Simulation summary

When one H2O molecule on free-standing monolayer h-BN with a four-atom hole (one N and its three neighbours) whose 6 rim atoms are replaced by O (in its physisorption well) is calculated with r²SCAN+rVV10, the distance between the center of mass and the sheet midplane is 1.79 Å, the lateral distance of the center of mass from the defect center is 0.36 Å, the angle between the line from the molecule's O to the mean of its H and the normal that points away from the sheet is 179 degrees, the net Bader charge on the molecule is -0.01 e, the nearest H–O distance (H in the molecule, O in the sheet) is 2.18 Å and the longest O-H bond length in the molecule is 0.968 Å.
When one H2 molecule on free-standing pristine monolayer InSe (in its well within the opening) is calculated with r²SCAN+rVV10, the distance between the center of mass and the sheet midplane is 0.00 Å, the acute angle between the molecule's axis and the sheet's normal is 87 degrees, the net Bader charge on the molecule is -0.11 e, the nearest H–In distance (H in the molecule, In in the sheet) is 2.50 Å, the H-H bond length in the molecule is 0.756 Å and the pore dilation (average lateral displacement of the closest sheet atoms away from the guest species) is 0.11 Å.